Calculated properties

Compound, Space group, System, Theory, Electron affinity [eV]
CdN2Si, "R3m, #160", "(11-20) surface plane, 7.9 Å film", GGA-PBE, 4.64